Calculations on a freestanding (101)-oriented tetragonal Hf0.5Zr0.5O2 (P42/nmc) thin film with a thickness of 6 cation layers (hkl for a, b, c = 3.6, 3.6, 5.2 Å, Hf and Zr on alternating planes, no adsorbates, 2 Lu_Hf and 1 V_O in each 45 Å² surface cell, dopants in cation layer 1) with one-shot HSE06 on r2SCAN+rVV10 orbitals and geometries (remark: the same calculation in r2SCAN+rVV10 missed its lab check; the doped film is only metastable; the doped film is only metastable with the dopants in the middle; includes a rearrangement of a face with the dopants in the middle) yield an energy change on moving Lu from the film's middle to the site, negative if favorable of -0.450 eV per Lu.